First-principles data

Ti3MgC (space group Pm-3m) | PET-MAD-S 1.6 (machine-learned potential) | Voigt–Reuss–Hill shear modulus 90.66 GPa | isotropic Young's modulus in the Voigt–Reuss–Hill (VRH) scheme 228.3 GPa | elastic stiffness c11 287.2 GPa | elastic stiffness c12 93.29 GPa | elastic stiffness c44 86.68 GPa | Hill-averaged Poisson ratio 0.259
AgGaS2 (space group P-4m2) | vdW-DF-cx | Voigt–Reuss–Hill shear modulus 17.12 GPa | isotropic Young's modulus in the Voigt–Reuss–Hill (VRH) scheme 47.46 GPa | elastic stiffness c11 104.0 GPa | elastic stiffness c12 37.70 GPa | elastic stiffness c13 60.57 GPa; vs experiment: AgGaS2 (I-42d): shear modulus 19 GPa, Young's modulus 52 GPa
Hg8Ge (space group I4/mmm), on the lattice of Au8Ge | PET-MAD-S 1.6 (machine-learned potential) | Voigt–Reuss–Hill shear modulus 10.21 GPa | isotropic Young's modulus in the Voigt–Reuss–Hill (VRH) scheme 30.07 GPa | elastic stiffness c11 193.1 GPa | elastic stiffness c12 177.6 GPa | elastic stiffness c13 169.1 GPa | elastic stiffness c33 197.3 GPa
ZnRbSeH (space group R-3m) | PET-OMAD-S (machine-learned potential) | Voigt–Reuss–Hill shear modulus 18.05 GPa | isotropic Young's modulus in the Voigt–Reuss–Hill (VRH) scheme 45.53 GPa | elastic stiffness c11 57.29 GPa | elastic stiffness c12 25.97 GPa | elastic stiffness c13 19.30 GPa | elastic stiffness c33 45.91 GPa
In4IrZr5 (space group P4/mmm) | PET-OMat-S (machine-learned potential) | Voigt–Reuss–Hill shear modulus 39.77 GPa | isotropic Young's modulus in the Voigt–Reuss–Hill (VRH) scheme 105.5 GPa | elastic stiffness c11 147.3 GPa | elastic stiffness c12 66.81 GPa | elastic stiffness c13 90.05 GPa | elastic stiffness c33 121.0 GPa
PdNa2Br6 (space group R-3) | r2SCAN+D3(BJ) | Voigt–Reuss–Hill shear modulus 9.25 GPa | isotropic Young's modulus in the Voigt–Reuss–Hill (VRH) scheme 23.75 GPa | elastic stiffness c11 36.54 GPa | elastic stiffness c12 14.32 GPa | elastic stiffness c13 11.54 GPa
Co6TaZrSc4 (space group I4/mmm) | SevenNet-0 (machine-learned potential) | Voigt–Reuss–Hill shear modulus 25.88 GPa | isotropic Young's modulus in the Voigt–Reuss–Hill (VRH) scheme 72.76 GPa | elastic stiffness c11 175.5 GPa | elastic stiffness c12 107.8 GPa | elastic stiffness c13 108.4 GPa | elastic stiffness c33 159.1 GPa
NbSr3N3 (space group Cmcm) | r²SCAN | Voigt–Reuss–Hill shear modulus 38.92 GPa | isotropic Young's modulus in the Voigt–Reuss–Hill (VRH) scheme 99.21 GPa | Hill-averaged Poisson ratio 0.275 | polycrystalline P-wave velocity 5.173 km s⁻¹ | transverse sound velocity vt of the polycrystalline aggregate 2.883 km s⁻¹
Cu4Ti3Nb2 (space group P-3m1), on the lattice of Nb2Ti3Mo4 | SevenNet-l3i5 (machine-learned potential) | Voigt–Reuss–Hill shear modulus 21.08 GPa | isotropic Young's modulus in the Voigt–Reuss–Hill (VRH) scheme 58.47 GPa | elastic stiffness c11 131.9 GPa | elastic stiffness c12 65.28 GPa | elastic stiffness c13 54.37 GPa | elastic stiffness c33 164.8 GPa
Ga3In8 (space group C2/m) | PET-OMAD-S (machine-learned potential) (remark: doubtful: it relaxed to a cell whose proportions differ from the given one's by over 8%) | Voigt–Reuss–Hill shear modulus 5.59 GPa | isotropic Young's modulus in the Voigt–Reuss–Hill (VRH) scheme 16.08 GPa | Hill-averaged Poisson ratio 0.439 | polycrystalline P-wave velocity 2.668 km s⁻¹ | transverse sound velocity vt of the polycrystalline aggregate 0.880 km s⁻¹ | Debye temperature from elastic wave velocities 104.0 K
orthorhombic perovskite TiMgO3 | r²SCAN | Voigt–Reuss–Hill shear modulus 117.3 GPa | isotropic Young's modulus in the Voigt–Reuss–Hill (VRH) scheme 294.6 GPa | Hill-averaged Poisson ratio 0.256 | polycrystalline P-wave velocity 9.382 km s⁻¹ | transverse sound velocity vt of the polycrystalline aggregate 5.376 km s⁻¹; vs experiment: TiMgO3 (ilmenite structure, R-3): longitudinal speed of sound 8.38 km/s (polycrystal), transverse speed of sound 4.49 km/s (polycrystal)
Sc4BAs2 (space group I4/mmm) | PET-OMAD-S (machine-learned potential) | Voigt–Reuss–Hill shear modulus 51.11 GPa | isotropic Young's modulus in the Voigt–Reuss–Hill (VRH) scheme 127.3 GPa | elastic stiffness c11 185.6 GPa | elastic stiffness c12 13.06 GPa | elastic stiffness c13 36.17 GPa | elastic stiffness c33 213.8 GPa
AgAuTi2 (space group Pmma) | PET-OMAD-S (machine-learned potential) | Voigt–Reuss–Hill shear modulus 60.17 GPa | isotropic Young's modulus in the Voigt–Reuss–Hill (VRH) scheme 157.6 GPa | Hill-averaged Poisson ratio 0.309 | polycrystalline P-wave velocity 4.633 km s⁻¹ | transverse sound velocity vt of the polycrystalline aggregate 2.434 km s⁻¹ | Debye temperature from elastic wave velocities 319.1 K
Al6Ti5 (space group Cmmm) | MACE-MPA-0 (machine-learned potential) | Voigt–Reuss–Hill shear modulus 65.09 GPa | isotropic Young's modulus in the Voigt–Reuss–Hill (VRH) scheme 167.0 GPa | Hill-averaged Poisson ratio 0.283 | polycrystalline P-wave velocity 7.552 km s⁻¹ | transverse sound velocity vt of the polycrystalline aggregate 4.157 km s⁻¹ | Debye temperature from elastic wave velocities 546.5 K
SnHgAg2S2Te2 (space group C2) | PET-MAD-S 1.6 (machine-learned potential) | Voigt–Reuss–Hill shear modulus 13.11 GPa | isotropic Young's modulus in the Voigt–Reuss–Hill (VRH) scheme 35.68 GPa | Hill-averaged Poisson ratio 0.361 | polycrystalline P-wave velocity 3.124 km s⁻¹ | transverse sound velocity vt of the polycrystalline aggregate 1.459 km s⁻¹ | Debye temperature from elastic wave velocities 159.6 K
Ag5Co6Ta (space group Cmmm) | PET-OMat-S (machine-learned potential) | Voigt–Reuss–Hill shear modulus 50.71 GPa | isotropic Young's modulus in the Voigt–Reuss–Hill (VRH) scheme 134.1 GPa | Hill-averaged Poisson ratio 0.322 | polycrystalline P-wave velocity 4.314 km s⁻¹ | transverse sound velocity vt of the polycrystalline aggregate 2.209 km s⁻¹ | Debye temperature from elastic wave velocities 303.5 K